Calculated properties

Compound	Functional	Remark	Thermochemical threshold energy at 0 K [eV]
gas-phase dissociative ionization e⁻ + NbCl4(SMe) → NbCl4 + SMe⁺ (rearranged) + 2 e⁻	CCSD(T)//ωB97X-D3(BJ)	not checked against measurements; some of this molecule's thresholds have a large triples correction	10.04